Calculated properties

r²SCAN+rVV10 predicts that the band of the O-H stretch of hydrogen-bonded OH bonded to Hf and Si (the higher in wavenumber of 2 such; one mode per cell) at the reacting site after the step O-H* + HfCl4 → O-HfCl3* + HCl on α-quartz SiO2(10-10) with 7.6 vicinal silanols per nm² (1.3 nm² cell) (remark: such values missed their lab check in r2SCAN+rVV10; the product may have lower forms; rough for a hydrogen-bonded group) has an anharmonic wavenumber (Morse estimate) of 3383 cm-1.
HSE06 on r²SCAN geometries gives an O atom (bonded to 3 Ga; 3.72 Å from the defect) at an O vacancy (charge 0; the missing O was bonded to 3 Ga; nearest metals Ga at 1.4 Å, Ga at 1.5 Å, Ga at 2.3 Å, Ga at 3.3 Å and Ga at 3.3 Å) in amorphous Ga2O3 (remark: such values missed their lab check; a learned potential made the glass) a quadrupole coupling C_Q of ¹⁷O of 7.02 MHz.
DFT (r2SCAN) gives an O atom (bonded to 4 Zn; 2.84 Å from the defect) at interstitial H (charge -1; as H on metal; nearest metals Zn at 1.6 Å, Zn at 1.7 Å, Zn at 2.7 Å, Zn at 2.9 Å and Zn at 3.0 Å) in Ga-Zn-O in the amorphous phase (Ga:Zn at. ratio 1:5) (remark: such values missed their lab check; a learned potential made the glass; usually not the lowest form at this charge; includes a lasting rearrangement of the glass) a quadrupole coupling C_Q of ¹⁷O of 3.05 MHz and a field-gradient asymmetry η of 0.45.
B2GP-PLYP-D3(BJ)//ωB97X-D3(BJ) gives the gas-phase dissociative ionization e⁻ + Ti(NMe2)2 → Ti(NMe2) + NMe2⁺ (rearranged) + 2 e⁻ (remark: not checked against measurements; a ground state's spin is unsure) a thermochemical threshold energy at 0 K of 9.35 eV.
r²SCAN+rVV10 predicts that a freestanding ZrO2 membrane with (-111) faces and 6 cation layers, derived from the monoclinic P21/c polymorph (bare, doped with 1 N for O and 1 F for O per 44 Å² cell, dopants in the middle layers) (remark: not checked against measurements) has a mean change on doping in the bond vectors of cation layer 1 (counted from the surface, mean of both faces) of 0.03 Å, a mean change on doping in the bond vectors of cation layer 2 (counted from the surface, mean of both faces) of 0.04 Å and a mean change on doping in the bond vectors of cation layer 3 (counted from the surface, mean of both faces) of 0.07 Å.
G0W0@ωB97X-D3(BJ)//ωB97X-D3(BJ) predicts that gaseous AlMe(iPr) (name: isopropyl(methyl)aluminium) (remark: not checked against measurements) has a binding energy of occupied level 7 (counted from the highest, with levels of like energy grouped) of 12.4 eV, a binding energy of occupied level 8 (counted from the highest, with levels of like energy grouped) of 13.7 eV, a binding energy of occupied level 9 (counted from the highest, with levels of like energy grouped) of 14.0 eV, a binding energy of occupied level 10 (counted from the highest, with levels of like energy grouped) of 15.1 eV, a binding energy of occupied level 11 (counted from the highest, with levels of like energy grouped) of 15.3 eV and a binding energy of occupied level 12 (counted from the highest, with levels of like energy grouped) of 18.9 eV.
hybrid DFT (HSE06) gives Zn on Si's site in 3C-SiC (F-43m) (3C polytype, charge -1, spin 1/2, about C3v symmetry, nucleus: C with 4 Si at 1.87 to 1.90 Å, 6.35 Å from the atom with the most spin, mean of 3 alike) an isotropic ¹³C hyperfine coupling a of 3.69 MHz, an axial ¹³C hyperfine coupling b (A∥ = a + 2b) of 1.25 MHz, a net spin on the atom (in its Voronoi cell) of 0.011 electrons, a net s spin on the atom (in its PAW sphere) of 0.001 electrons and a net p spin on the atom (in its PAW sphere) of 0.007 electrons.
RPBE//r²SCAN+rVV10 predicts that the reaction O-H* + WF6 → O-WF5* + HF (first ligand exchange) on hydroxylated bixbyite In2O3(111), with 3.4 bridging OH per nm² (1.78 nm² cell) (remark: not checked against measurements; other bonds change too) has an adsorption energy before reaction (negative if bound) of -0.27 eV, a reaction energy (from the separated reactants to the separated products) of -0.25 eV, a reaction energy (from the separated reactants to the adsorbed products, before desorption) of -0.79 eV and a desorption energy of the gaseous product of 0.54 eV.
PBEsol on HSE06 geometries predicts that the Ba–Cu complex (Ba_Hf–Cu_i) in baddeleyite-type hafnium dioxide (charge 0, spin 1/2, about C1 symmetry, nucleus: Cu with 4 O at 1.90 to 1.93 Å and 2 Hf at 2.55 to 2.56 Å, part of the defect and with the most spin) (remark: not checked against measurements) has a quadrupole coupling eQVzz/h of ⁶³Cu of -11.6 MHz.
r²SCAN+rVV10 gives a single Ag adatom on monolayer 1T-SnS2 (remark: this method missed its lab check on barriers; may depend on the cell and k-mesh) a hopping diffusion barrier in the easiest direction of 0.293 eV.
harmonic transition-state theory on r²SCAN+rVV10//rev-vdW-DF2 gives the reaction AlH(CH3)2I* + Cu* → Al(CH3)2I* + CuH* on Al/Cu-terminated θ-CuAl2(101) (remark: the same calculation in rev-vdW-DF2 missed its lab check on barriers; a bond is so stretched that an adsorbate may be little more than its pieces; further bonds break past the saddle) a log10 of the forward rate constant in s⁻¹ (200 °C, per site at unit coverages) of 8.4, a log10 of the forward rate constant in s⁻¹ (300 °C, per site at unit coverages) of 9.2 and a log10 of the forward rate constant in s⁻¹ (400 °C, per site at unit coverages) of 9.8.
ωB97X-D3(BJ) predicts that the complex of SiHI2 with NH3 produced in the gas-phase abstraction reaction between SiH2I2 and NH2 (doublet) has a Si-H distance (bond that the reaction breaks) of 2.94 Å, a Si-H Mayer bond order (bond that the reaction breaks) of 0.00, a N-H distance (bond that the reaction forms) of 1.02 Å and a N-H Mayer bond order (bond that the reaction forms) of 0.98.
binary-encounter-Bethe (BEB) theory on G0W0 levels//ωB97X-D3(BJ) predicts that gaseous PH2F (name: fluorophosphine) (remark: not checked against measurements) has a total electron-impact ionization cross section at 100 eV of 5.06 Å², a total electron-impact ionization cross section at 200 eV of 4.15 Å², a total electron-impact ionization cross section at 500 eV of 2.51 Å² and a total electron-impact ionization cross section at 1000 eV of 1.54 Å².
r²SCAN+rVV10//rev-vdW-DF2 gives the reaction Ti(CH3)2Cp2* → Ti(CH3)Cp2* + CH3* on N/Ti-terminated TiN(100) (remark: the same calculation in rev-vdW-DF2 missed its lab check; the barrier may be too low, as DFT didn't follow the whole path) an activation barrier from the adsorbed reactant of 0.21 eV and an energy of the transition state relative to the gas-phase reactant of -0.86 eV.
r²SCAN+rVV10 + harmonic transition-state theory on rescaled rev-vdW-DF2 geometries and vibrations predicts that outward migration of atomic fluorine at the silicon-terminated (111) surface of NiSi2 (the most weakly bound atom of an adsorbed layer of 5.9 F atoms/nm² (3 per cell), with the others left on the surface, from its most stable site 2.58 to 5.16 Å deep to that up to 2.58 Å deep) (remark: not checked against measurements; a whole plane shifted sideways, so it may depend on the slab's size) has a log10 of the rate constant in s⁻¹ (200 °C) of 4.1, a log10 of the rate constant in s⁻¹ (300 °C) of 5.5 and a log10 of the rate constant in s⁻¹ (400 °C) of 6.5.
DFT (r2SCAN) gives a Zn atom (neighbours O at 1.91, 1.93, 1.93 and 2.04 Å; nearest metal In at 2.76 Å) in In-Zn-O in the amorphous phase (In:Zn at. ratio 5:1) (defect-free, quenched sample 4) (remark: not checked against measurements; a learned potential made the glass) an initial-state Zn 1s binding-energy shift (relative to its element's mean in the defect-free film) of 0.04 eV.